Simulation summary

| Crystal | Case | Theory | Remark | Base-10 logarithm of the reaction probability per incident gas molecule at 300 °C, if not blocked by the layer |
|---|---|---|---|---|
| Ru(CH2CHCHCH2)(CO)3* → Ru(CH2CHCHCH2)(CO)2* + CO* on NH-precovered Ru(0001) (7.5 NH/nm²) | lateral cell area: 1.59 nm² | harmonic transition-state theory on r2SCAN+rVV10//rev-vdW-DF2 | the same calculation in rev-vdW-DF2 missed its lab check on clean surfaces' barriers; the layer has a lower arrangement that the search missed; may be too fast, as any rise to the separated fragments isn't counted | 0.0 |
| the reaction Rh(Me-amd)(CO)2* → Rh(CO)2* + Me-amd* on Rh(111) precovered with 10.2 H per nm² | 1.57 nm² cell, Me-amd: N,N'-dimethylacetamidinate | harmonic transition-state theory on rev-vdW-DF2 | this method missed its lab check on clean surfaces' barriers; the barrier may be far too high, as the path may not begin at the reactant's lowest pose; DFT didn't follow the whole path; may be too fast, as any rise to the separated fragments isn't counted | 0.0 |
| elementary step *N2H4 → 2 *NH2 on Mo(110) in the presence of 2.9 preadsorbed (CH3)3CN species per nm² | lateral cell area: 1.75 nm² | harmonic transition-state theory on r2SCAN+rVV10//rev-vdW-DF2 | the same calculation in rev-vdW-DF2 missed its lab check on clean surfaces' barriers; any barrier to entering the layer is left out | 0.0 |
| the reaction Ir(MeCp)(chd)* → Ir(cyclo[CH2CHCHCHCHCH])(MeCp)* + H* on Ir(211) precovered with 5.5 H per nm² | 1.82 nm² cell, chd: 1,3-cyclohexadiene | harmonic transition-state theory on r2SCAN+rVV10//rev-vdW-DF2 | the same calculation in rev-vdW-DF2 missed its lab check on clean surfaces' barriers; may be too fast, as any rise to the separated fragments isn't counted | 0.0 |